Calculations on an Ag substitutional on Cu (Ag_Cu) in barium iridium copper oxide (Ba2IrCuO6) (Fm-3m, No. 225) (substituted fraction x = 1/4) with DFT-LDA yield an electronic DOS in a window of about ±0.4 eV centered on the Fermi energy of 0.703 states/eV per atom, a degree of spin polarisation around EF of 7.83 %, a M_tot per cell of 11.3 Bohr magnetons and a highest spin moment of any atom of 1.093 Bohr magnetons.
Calculations on N substituting for S in Zr2AgS4 (Fd-3m) (1 in 32) with r²SCAN-L yield an electronic DOS in a window of about ±0.4 eV centered on the Fermi energy of 0.394 states/eV per atom.
Calculations on a neutral N monovacancy (V_N) in zirconium tungsten nitride (ZrWN) (P4/nmm, No. 129) (24-atom simulation cell) with r2SCAN meta-GGA yield an electronic DOS in a window of about ±0.4 eV centered on the Fermi energy of 0.725 states/eV per atom.
With HSE06 hybrid DFT, we obtain for a neutral Mo monovacancy (V_Mo) in B2 W0.5Mo0.5 (32-atom simulation cell) an electronic DOS in a window of about ±0.4 eV centered on the Fermi energy of 0.374 states/eV per atom.